Calculated properties

## BN (space group #216), Mn substituting for B, charge -1, spin 5/2, about Td symmetry, nucleus: B with 4 N at 1.56 to 1.57 Å, 4.44 Å from the atom with the most spin, mean of 12 alike
PBEsol on HSE06 geometries results
isotropic component of the boron-11 hyperfine interaction: -0.01 MHz
¹¹B anisotropic hyperfine constant b (A∥ = a + 2b): 0.27 MHz
nuclear quadrupole coupling constant of ¹¹B: 0.07 MHz
atomic spin population (Voronoi partitioning): 0.001 electrons